Computed values

crystal  theory  remark  result
magnesium sulfide/gallium arsenide heterostructure, pseudomorphic on Ge(110)  HSE06 with spin–orbit coupling  this method failed a lab check: barrier for electrons  Ec(GaAs) - Ec(MgS) -0.537 eV
SiGe (Ge fraction 0.9375)/SiGe (Ge fraction 0.84375) heterostructure, pseudomorphic on Si(001)  HSE06 with spin–orbit coupling  -  Ec(Si0.15625Ge0.84375) - Ec(Si0.0625Ge0.9375) -0.0458 eV; Ev(Si0.0625Ge0.9375) - Ev(Si0.15625Ge0.84375) 0.0993 eV; computed band gap Eg of Si0.0625Ge0.9375 0.498 eV; computed band gap Eg of Si0.15625Ge0.84375 0.552 eV
LaAl0.75In0.25O3/NaTa0.75Nb0.25O3 heterostructure, pseudomorphic on SrTiO3(001)  a dielectric-dependent hybrid with spin–orbit coupling  this method failed a lab check: barrier for electrons  Ec(NaTa0.75Nb0.25O3) - Ec(LaAl0.75In0.25O3) -2.71 eV
In0.9375Al0.0625As0.875Sb0.125/In0.25Al0.5Ga0.25As0.4375Sb0.5625 heterostructure, pseudomorphic on GaSb(001)  HSE06 with spin–orbit coupling  -  Ec(In0.25Al0.5Ga0.25As0.4375Sb0.5625) - Ec(In0.9375Al0.0625As0.875Sb0.125) 0.795 eV; Ev(In0.9375Al0.0625As0.875Sb0.125) - Ev(In0.25Al0.5Ga0.25As0.4375Sb0.5625) -0.100 eV; computed band gap Eg of In0.9375Al0.0625As0.875Sb0.125 0.250 eV; computed band gap Eg of In0.25Al0.5Ga0.25As0.4375Sb0.5625 0.945 eV
ZnCdSe (Zn fraction 0.125)/Zn0.3125Cd0.6875S0.75Te0.25 heterostructure, pseudomorphic on Zn0.25Cd0.75Se(001)  HSE06 with spin–orbit coupling  -  Ec(Zn0.3125Cd0.6875S0.75Te0.25) - Ec(Zn0.125Cd0.875Se) 0.260 eV; Ev(Zn0.125Cd0.875Se) - Ev(Zn0.3125Cd0.6875S0.75Te0.25) -0.137 eV; computed band gap Eg of Zn0.125Cd0.875Se 1.44 eV; computed band gap Eg of Zn0.3125Cd0.6875S0.75Te0.25 1.56 eV
BiScO3/BiYO3 on LaInO3(001)  a dielectric-dependent hybrid with spin–orbit coupling  this method failed a lab check: barrier for electrons  Ec(BiYO3) - Ec(BiScO3) 0.519 eV
In0.5Al0.4375Ga0.0625As/InAsP (P fraction 0.25) heterostructure, pseudomorphic on InP(001)  HSE06 with spin–orbit coupling  -  Ec(InAs0.75P0.25) - Ec(In0.5Al0.4375Ga0.0625As) -0.485 eV; Ev(In0.5Al0.4375Ga0.0625As) - Ev(InAs0.75P0.25) -0.247 eV; computed band gap Eg of In0.5Al0.4375Ga0.0625As 1.30 eV; computed band gap Eg of InAs0.75P0.25 0.570 eV
germanium/Si0.75Ge0.125Sn0.125 heterostructure, pseudomorphic on Ge(001)  HSE06 with spin–orbit coupling  -  Ec(Si0.75Ge0.125Sn0.125) - Ec(Ge) -0.384 eV; Ev(Ge) - Ev(Si0.75Ge0.125Sn0.125) 0.353 eV; computed band gap Eg of Ge 0.716 eV; computed band gap Eg of Si0.75Ge0.125Sn0.125 0.684 eV